Simulation summary

compound & space group & system & functional & electron affinity [eV] \\
\hline
TiP2O6F2 & P-3m1 & (0001) surface, ending in F over P, from the bulk band edges & HSE & 4.98 \\
(130)-oriented BaCuScTe3 surface & Cmcm & Cu-terminated, with Ba beneath, from the bulk band edges & HSE & 3.25 \\
(111)-oriented Ba2Pt3O8 surface & C2/m & O-terminated, with PtO beneath, from the bulk band edges & r²SCAN & 3.47 \\
(10-11)-oriented In2(CN2)3 surface & R-3c & CN2-terminated, with InN beneath, from the bulk band edges & HSE & 4.34 \\
magnesium disulfate (MgS2O7) & P-1 & (01-1) facet, O-terminated, with S and O beneath, from the bulk band edges & r²SCAN & 3.03 \\
Ti3Pt4Bi2Sb2 & I-42m & (101) surface, ending in Bi over Pt, from the bulk band edges & HSE & 3.61 \\
(20-1)-oriented InSb2S4F surface & C2/m & terminated by 2 S, with Sb beneath, from the bulk band edges & r2SCAN+rVV10 & 4.36 \\
(10-10)-oriented ordered Mg0.5Hg0.5S surface & P3m1 & MgS-terminated, with HgS beneath, from the bulk band edges & HSE & 4.54 \\